Calculations on hexagonal Sr2Mg12Ag7 in P-6 with r²SCAN yield a ⟨q_Bader⟩(Sr) of 1.36 e, a ⟨q_Bader⟩(Mg) of 1.35 e and a ⟨q_Bader⟩(Ag) of -2.70 e.